First-principles data

Within r2SCAN, interstitial W in Ga3AlP4 [P-43m] (an ordered alloy) (remark: the spin is unsure; a lower state may be missing) is found to have a μ_W in the PAW sphere at defect charge state q = +1 of 0.66 μ_B.